DFT results

Crystal	Case	Method	Remark	Shortest edge of the pseudocubic cell [Å]	Middle edge of the pseudocubic cell [Å]	Longest edge of the pseudocubic cell [Å]
Hf0.5Zr0.5O2 with the monoclinic P21/c structure, Gd acceptors on 12.5% of the cation sublattice, O-site vacancies (3.12%) providing charge compensation	unstressed, disorder represented by a single Hf14Zr14Gd4O62 quasirandom cell	LDA	not checked against measurements	5.121	5.184	5.262
HfO2 with the monoclinic P21/c structure, Sc acceptors on 6.25% of the cation sublattice, O-site vacancies (1.56%) providing charge compensation	polar-phase (111) in-plane lattice, ε_∥ = +1%, this phase in its lowest-energy epitaxial orientation, single quasirandom Hf30Sc2O63 supercell	r2SCAN+rVV10	not checked against measurements	4.916	5.070	5.270
monoclinic (P21/c) Hf0.5Zr0.5O2 with S on 6.25% of the anion sites	stress-free, one quasi-random Hf16Zr16O60S4 cell	LDA	not checked against measurements	5.114	5.164	5.251
antipolar orthorhombic Pbca Hf0.5Zr0.5O2	polar-phase (001) in-plane lattice, ε_∥ = -3%, this phase in its lowest-energy epitaxial orientation, single quasirandom Hf16Zr16O64 supercell	GGA-PBEsol	not checked against measurements	4.883	5.085	5.276
antipolar Hf0.5Zr0.5O2 (orthorhombic, Pbca, No. 61) with cation-site occupancies of 6.25% Gd and 6.25% Sc and a compensating O-site vacancy fraction of 3.12%	unstressed, disorder represented by a single Hf14Zr14Gd2Sc2O62 quasirandom cell	GGA-PBEsol	not checked against measurements	5.051	5.092	5.221
monoclinic (P21/c) ZrO2 with N on 3.12% of the anion sites and compensating vacancies on 1.56% of the O sites	clamped to the polar phase's (111) plane at -2% biaxial strain, in its own lowest orientation, Zr32O61N2 cell	r2SCAN+rVV10	not checked against measurements; the monoclinic phase is strongly distorted	5.075	5.162	5.345
polar Pca2₁ ZrO2 containing Ca on 3.12% of cation sites together with compensating O-site vacancies on 1.56% of O sites	polar-phase (001) in-plane lattice, ε_∥ = -1%, this phase in its lowest-energy epitaxial orientation, single quasirandom Zr31CaO63 supercell	LDA	not checked against measurements	4.970	5.087	5.162
polar Pca2₁ Hf0.5Zr0.5O2 containing Y on 6.25% of cation sites together with compensating O-site vacancies on 1.56% of O sites	polar-phase (001) in-plane lattice, ε_∥ = +3%, this phase in its lowest-energy epitaxial orientation, single quasirandom Hf15Zr15Y2O63 supercell	LDA	not checked against measurements	4.911	5.163	5.363
t-phase ZrO2 (P42/nmc) with 12.5% Bi (cation-site basis) and 3.12% compensating O vacancies (O-site basis)	unstressed, disorder represented by a single Zr28Bi4O62 quasirandom cell	HSE06	not checked against measurements; the tetragonal cell is distorted, and is tetragonal only on average	5.121	5.131	5.249
tetragonal (P42/nmc) Hf0.5Zr0.5O2 with La on 6.25% of the cation sites, compensating vacancies on 1.56% of the O sites and uncompensated vacancies on 3.12% of the O sites	stress-free, one quasi-random Hf15Zr15La2O61 cell	r2SCAN+rVV10	not checked against measurements; the tetragonal cell is distorted, and is tetragonal only on average	5.106	5.112	5.192
Mg-substituted Pbca Hf0.5Zr0.5O2 (antipolar orthorhombic), Mg/(all cations) = 3.12%, compensating O vacancy site fraction = 1.56%	polar-phase (111) in-plane lattice, ε_∥ = -3%, this phase in its lowest-energy epitaxial orientation, single quasirandom Zr16Hf15MgO63 supercell	LDA	not checked against measurements	4.925	4.981	5.128
Hf0.5Zr0.5O2 with the monoclinic P21/c structure, Dy acceptors on 12.5% of the cation sublattice, O-site vacancies (3.12%) providing charge compensation	unstressed, disorder represented by a single Hf14Zr14Dy4O62 quasirandom cell	r2SCAN+rVV10	not checked against measurements	5.159	5.223	5.311
t-phase Hf0.5Zr0.5O2 (P42/nmc) with 9.38% Ni (cation-site basis) and 4.69% compensating O vacancies (O-site basis)	unstressed, disorder represented by a single Zr15Hf14Ni3O61 quasirandom cell	r²SCAN	not checked against measurements; the tetragonal cell is distorted, and is tetragonal only on average	5.065	5.068	5.140
HfO2 with the monoclinic P21/c structure, Ca acceptors on 3.12% of the cation sublattice, O-site vacancies (1.56%) providing charge compensation	polar-phase (111) in-plane lattice, ε_∥ = -1%, this phase in its lowest-energy epitaxial orientation, single quasirandom Hf31CaO63 supercell	r2SCAN+rVV10	not checked against measurements; the monoclinic phase is strongly distorted	5.040	5.150	5.365
Hf0.5Zr0.5O2 (Pbcn, SG 60) with tellurium at 3.12% of cation sites	unstressed, disorder represented by a single Zr16Hf15TeO64 quasirandom cell	r²SCAN	not checked against measurements	4.960	5.235	5.730
antipolar orthorhombic (Pbca) HfO2 with Nb on 12.5% of the cation sites and N on 6.25% of the anion sites	stress-free, one quasi-random Hf28Nb4O60N4 cell	r2SCAN+rVV10	not checked against measurements	4.974	5.041	5.211